Simulation summary

DFT (PBEsol) gives a (11-20)-oriented hexagonal Hg surface [P6/mmm, hexagonal] (thickness t = 11.2 Å) (remark: doubtful: it includes the strain energy of another functional's geometry) a surface energy σ of 0.4 J/m2.

DFT (PBEsol) predicts that a neutral Sr-site vacancy (V_Sr) in rhombohedral SrTiO3 [R3m, rhombohedral] (supercell of 35 atoms) has a calculated E_gap (HOMO-LUMO) of 0.000 eV.

mBJ predicts that Ge2SSe [P21/m] (remark: doubtful) has an electron band mass of 0.34 m0.

vdW-DF-C09 predicts that trigonal HfNb2CN2 [P-3m1, trigonal] has an electronic density of states near the Fermi level (within about 0.2 eV) of 0.359 states/eV per atom.

DFT-LDA gives a sheet of InS [P-6m2] (1 layer) an electron affinity (EA) of 4.7 eV.

DFT (PBEsol) predicts that a (11-20) surface slab of LiGaS2 (thickness: approx. 8 Å, indexing: ordered cell, substitution: Te for outermost S) has a ⟨dNN⟩ of 2.289 Å, a vertical height h between the lowest and highest atoms of 7.470 Å and a nearest-neighbour separation between a substitutional atom and the host film of 2.438 Å.

PET-OMat-S (machine-learned potential) gives a (001)-oriented tetragonal Ti2N surface [I4_1/amd, tetragonal] (thickness t = 6.5 Å) a surface energy σ of 1.8 J/m2.

DFT (PBEsol) gives a neutral Ti-site vacancy (V_Ti) in tetragonal TiNiSi2 [P4/mmm, tetragonal] (32-atom cell, chemical potentials of the pure elements) an E_form of 1.7 eV.